When a sheet of MoVTe4 (space group Cm, monoclinic) (3 layers thick) is calculated with vdW-DF2, the density of states within about 0.2 eV of the Fermi energy is 0.513 states/eV per atom.
When a (110) film of Ta3Pt4 (about 7 Å thick, with Nb for the outermost Ta) is calculated with DFT (PBEsol), the density of states within about 0.2 eV of the Fermi energy is 0.652 states/eV per atom.